Calculated properties

| Formula | Symmetry | System | Theory | Remark | Result |
|---|---|---|---|---|---|
| NaLiS2 | I-4m2 | - | HSE06 | - | mean electron effective mass 0.55 electron masses |
| monoclinic HfZrS$_2$Se$_2$ | No. 11 | - | LDA | doubtful: it includes the strain energy of another functional's geometry | formation energy -1.50 eV per atom |
| hexagonal Mg$_2$Ni$_3$In | No. 194 | - | HISS | - | density of states within about 0.4 eV of the Fermi level 0.372 states/eV per atom |
| La8Rh5Co | I-4 | Mn substituting for Rh (site 1 of 2), 1 in 10 | r2SCAN | - | substitution energy 2.58 eV |
| monoclinic Co$_2$PdPtNi$_8$ | No. 12 | - | EAM (force field) | - | transverse speed of sound in a polycrystal 2.554 km/s; elastic Debye temperature 378.4 K |
| trigonal FrAgGeF$_6$ | No. 149 | neutral fluorine self-interstitial (F$_{i}$), 27-atom cell | r2SCANh | - | computed widest gap near the Fermi level 3.614 eV; computed gap between filled and empty levels 1.126 eV; net spin moment of the cell 1 μB; largest spin moment on one atom 0.324 μB |
| cubic IrRhZnGa | No. 216 | palladium on the iridium site (Pd$_{Ir}$), 12.5% Pd | HSE06 | - | density of states within about 0.4 eV of the Fermi level 0.211 states/eV per atom |
| monoclinic AuAg$_2$Sn$_4$ | No. 12 | (001) slab, 11.0 Å film | PBEsol | - | surface energy 0.68 J/m² |
| TiTa2NbC4 | P4mm | (110) surface, 11.0 Å film | HSEsol | doubtful: it includes the strain energy of another functional's geometry | surface energy 1.95 J/m² |
| Hf2CoSn | P21/m | (010) surface, 7.2 Å film | PBEsol | - | surface energy 1.82 J/m² |
| monoclinic zirconium germanate | No. 14 | (010) slab, 9.3 Å film | LDA | - | computed smallest direct gap 2.709 eV |
| tetragonal Hg$_4$ZnSeTe$_4$ | No. 82 | neutral tellurium monovacancy (V$_{Te}$), 30-atom cell, from the pure elements | r2SCAN+SOC | doubtful: it includes the strain energy of another functional's geometry | formation energy 1.63 eV |
| monoclinic Ba$_2$N$_6$BrCl | No. 6 | - | RS-DDH | - | computed band gap 6.44 eV |
| NiAs-type SnCu | - | vanadium on the tin site, 1 in 16 | r2SCAN+D3(BJ)-ATM | - | density of states within about 0.4 eV of the Fermi level 0.368 states/eV per atom; spin polarisation near the Fermi level 14.80 %; net spin moment of the cell 3.191 μB; largest spin moment on one atom 2.712 μB |
| trigonal LaIrCoO$_6$ | No. 149 | (11$\bar{2}$0) slab, 10.1 Å film | PBEsol | - | net magnetic moment 0.22 μB per atom |
| TaRh2Ga | P4/mmm | (110) surface, 6.1 Å film | HISS+SOC | - | density of states within about 0.2 eV of the Fermi level 0.402 states/eV per atom |
| orthorhombic Ba$_2$ZnSb$_2$ | No. 36 | - | PBEsol | - | computed band gap 0.27 eV |
| MgTl2ZnF6 | P4/mmm | In substituting for Tl, 12.5% In | DD-PBE0 | - | computed widest gap near the Fermi level 5.127 eV; computed gap between filled and empty levels 5.127 eV |
| monoclinic Fe$_{10}$Si | No. 12 | (100) slab, 9.9 Å film | PBEsol | - | density of states within about 0.2 eV of the Fermi level 0.984 states/eV per atom; spin polarisation near the Fermi level -14.05 %; largest spin moment on one atom 2.859 μB |
| tetragonal RuPtNi$_2$Al$_4$ | No. 123 | neutral platinum-on-aluminum antisite (Pt$_{Al}$), 32-atom cell | PBEsol | - | density of states within about 0.4 eV of the Fermi level 0.385 states/eV per atom |
| monoclinic RhAg$_2$F$_8$ | No. 12 | - | PBEsol | - | formation energy -1.26 eV per atom |
| monoclinic rubidium tin trichloride | No. 11 | (100) slab, 5.5 Å film | r2SCAN | - | ionization potential 6.76 eV |
| orthorhombic La$_3$Al$_2$Sn$_2$ | No. 71 | (100) slab, 11.0 Å film | r2SCAN | - | mean distance to the nearest neighbour 2.952 Å; distance between the film's outermost nuclei 9.085 Å; shortest distance between two atoms 2.549 Å |
| tetragonal WPd$_2$Ag | No. 123 | neutral silver-on-palladium antisite (Ag$_{Pd}$), 32-atom cell | r2SCAN | - | mean outward shift of the defect site's first shell of neighbours 0.019 Å; largest shift of a host atom 0.031 Å |